First-principles data

Compound  Space group  Case  Method  Remark  Result
α-quartz SiO2  No. 154  interstitial gold atom, charge 0, spin 1/2, about C1 symmetry, nucleus: O with 2 Si at 1.62 to 1.63 Å, 2.65 Å from the atom with the most spin  r2SCAN on HSE06 geometries  this charge is never the stable one; in a test radical the isotropic part was over 25% off the all-electron value  isotropic hyperfine parameter a for ¹⁷O -18.2 MHz; anisotropic part b of the ¹⁷O hyperfine interaction (A∥ = a_iso + 2b) -2.39 MHz
m-HfO2  -  ruthenium incorporated on the hafnium sublattice, charge -3, spin 1/2, about C1 symmetry, nucleus: O with 3 Hf at 2.02 to 2.12 Å, 2.99 Å from the atom with the most spin  PBEsol on HSE06 geometries  this charge is never the stable one  isotropic hyperfine parameter a for ¹⁷O -10.2 MHz; anisotropic part b of the ¹⁷O hyperfine interaction (A∥ = a_iso + 2b) -3.60 MHz; ¹⁷O quadrupole coupling constant 0.83 MHz; spin-up minus spin-down electron count in the atom's Voronoi cell 0.028 electrons
alpha-Al2O3  -  copper incorporated on the aluminum sublattice, charge +1, spin 1/2, about C1 symmetry, nucleus: O with 3 Al at 1.87 to 1.99 Å and 1 Cu at 1.92 Å, 1.92 Å from the atom with the most spin  HSE06 hybrid DFT  -  isotropic hyperfine parameter a for ¹⁷O -34.0 MHz; anisotropic part b of the ¹⁷O hyperfine interaction (A∥ = a_iso + 2b) -18.9 MHz; ¹⁷O quadrupole coupling constant -6.45 MHz; asymmetry parameter η 0.52; spin-up minus spin-down electron count in the atom's Voronoi cell 0.106 electrons; s contribution to the site's PAW-sphere spin magnetisation 0.005 electrons